Simulation summary

formula, space group, case, theory, remark, result
C54 TiSi2, -, -, HSE06, -, density of states within about 0.4 eV of the Fermi level 0.280 states/eV per atom
ordered FeSn0.5Si0.5, Immm, -, AM05, -, density of states within about 0.4 eV of the Fermi level 0.720 states/eV per atom
Al2 Co1, P4/mmm, -, SCAN+rVV10, -, density of states within about 0.4 eV of the Fermi level 0.411 states/eV per atom
AlB2-type LuB2, P6/mmm, -, TM, -, density of states within about 0.4 eV of the Fermi level 0.280 states/eV per atom
InTaSe4, P2/c, "+2% uniaxial strain along [100], other dimensions held", mBEEF, -, density of states within about 0.4 eV of the Fermi level 0.133 states/eV per atom
Al1 Fe8 Ga2 Zn1, P-1, -, BEEF-vdW, -, density of states within about 0.4 eV of the Fermi level 0.484 states/eV per atom; spin polarisation near the Fermi level -13.59 %; largest spin moment on one atom 2.358 μB
ordered CaRu2GeAs0.5P0.5, Amm2, -, HSE06, -, density of states within about 0.4 eV of the Fermi level 0.331 states/eV per atom; shear modulus (Hill average) 75.42 GPa; Young's modulus (Hill average) 186.8 GPa; highest zone-centre vibration of the computed cell 391.4 cm⁻¹; energy of mixing from CaRu2GeAs and CaRu2GeP in the I4mm structure -0.501 meV/atom; Poisson's ratio (Hill average) 0.239
LaZnP, Cmcm, -, r2SCAN, -, density of states within about 0.4 eV of the Fermi level 0.369 states/eV per atom; highest zone-centre vibration of the computed cell 333.7 cm⁻¹
In2 K1 Pb1 Rb1 Sn1, Imm2, -, MS-PBEl, doubtful, density of states within about 0.4 eV of the Fermi level 0.277 states/eV per atom
V2 W1, I41/amd, -, r2SCAN, -, density of states within about 0.4 eV of the Fermi level 0.589 states/eV per atom
Co3 Ni1 Si2, P-4m2, -, PBEsol, -, density of states within about 0.4 eV of the Fermi level 1.116 states/eV per atom; highest zone-centre vibration of the computed cell 431.4 cm⁻¹
Al2 La1 Mg2 Mn4 Sc1, C222, -, r²SCAN+SOC, -, "density of states within about 0.4 eV of the Fermi level 0.776 states/eV per atom; largest spin moment on one atom 2.307 μB; largest orbital moment on one atom, in size 0.007 μB"
Ge2 P4 Si1, Fd-3m, -, optB86b-vdW, -, density of states within about 0.4 eV of the Fermi level 0.482 states/eV per atom
Mo3 Ta1, Immm, -, LDA (VWN), -, density of states within about 0.4 eV of the Fermi level 0.514 states/eV per atom
Ba1 Cd2 Cu1 O4, Amm2, -, EV93, -, density of states within about 0.4 eV of the Fermi level 0.270 states/eV per atom
Nb1 Pt3, Pm-3m, -, r2SCAN, -, density of states within about 0.4 eV of the Fermi level 1.104 states/eV per atom; highest zone-centre vibration of the computed cell 165.4 cm⁻¹
Ge5 P6 Sn1, Cm, at 1.5 GPa, r²SCAN+D3(BJ), -, density of states within about 0.4 eV of the Fermi level 0.063 states/eV per atom
Ag3 Al2 Au3 Ga1 Y3, Imm2, +1.2% uniaxial strain along [001], PBEsol, -, "density of states within about 0.4 eV of the Fermi level 0.376 states/eV per atom; energy relative to the unstrained cell 0.393 meV/atom; uniaxial stress, positive in tension 0.529 GPa"
P1 Zr1, Fm-3m, -, LAK, -, density of states within about 0.4 eV of the Fermi level 0.398 states/eV per atom
Au4 Bi3 Ge4 Sb1, P3m1, -, TPSS, -, density of states within about 0.4 eV of the Fermi level 0.462 states/eV per atom
Pt2 Rh1 Y1 Zr2, I4mm, -, vdW-DF2, -, density of states within about 0.4 eV of the Fermi level 0.907 states/eV per atom
Ge2 Pb3 Sn1, P3m1, -, r²SCAN+SOC, doubtful: it relaxed to a cell whose proportions differ from the given one's by over 8%, density of states within about 0.4 eV of the Fermi level 0.215 states/eV per atom
Ni1 Pt1 Te10, C2/m, -, PBEsol, -, density of states within about 0.4 eV of the Fermi level 0.434 states/eV per atom; shear modulus (Hill average) 23.54 GPa; Young's modulus (Hill average) 59.91 GPa; highest zone-centre vibration of the computed cell 224.3 cm⁻¹; energy of mixing from PtTe5 and NiTe5 in the P2/m structure 2.211 meV/atom; Poisson's ratio (Hill average) 0.273
Bi2 Lu3 O6 Sb1, C2/m, -, optB86b-vdW, doubtful, density of states within about 0.4 eV of the Fermi level 0.182 states/eV per atom